Task: estimate the r2SCAN+rVV10 result for an isolated Ru adatom on Cu(110) under 1.5% biaxial compressive strain (remark: this method missed its lab check on metal adatoms).
Answer: adsorption energy from the free atom (negative if bound) -4.413 eV

Task: estimate the DFT (PBEsol) result for a single Ru adatom on W(110) with Si in a quarter of its top layer (remark: the same calculation in r2SCAN+rVV10 missed its lab check on metal adatoms; the added element's arrangement is assumed).
Answer: adsorption energy from the free atom (negative if bound) -7.330 eV

Task: estimate the rev-vdW-DF2 result for Al/Ru(0001) (single adatom, 1 ML H in fcc hollows) (remark: the same calculation in r2SCAN+rVV10 missed its lab check on metal adatoms).
Answer: adsorption energy from the free atom (negative if bound) -2.782 eV

Task: estimate the RPBE result for a single Mo adatom on Mo(110) with In in a quarter of its top layer (remark: the same calculation in r2SCAN+rVV10 missed its lab check on metal adatoms; the added element's arrangement is assumed).
Answer: adsorption energy from the free atom (negative if bound) -4.427 eV

Task: estimate the DFT (PBEsol) result for a single Mo adatom on Ta(110) with Pt in a quarter of its top layer (remark: the same calculation in r2SCAN+rVV10 missed its lab check on metal adatoms; the added element's arrangement is assumed).
Answer: adsorption energy from the free atom (negative if bound) -5.770 eV